Computed values

RPBE ΔSCF on r2SCAN+rVV10 geometries run on adsorbate-free Rh(111), surface Rh atom (bonded to 9 Rh, and to C of the adsorbate; level with the adsorbate-free surface's top heavy atom; one of 6 alike) beside reacted InMe3 (split into CH3In (on Rh) and 2 × CH3 (on Rh)), adsorbed at a surface density of 1.01 × 10¹⁴ per cm² (remark: its lab check passed, but had no case like this; other products may be lower) finished: core-level Rh 3d5/2 binding energy (from the Fermi level, calibrated to one measured line) = 306.96 eV, core-level Rh 3d5/2 binding-energy shift (relative to the substrate's own line) = -0.26 eV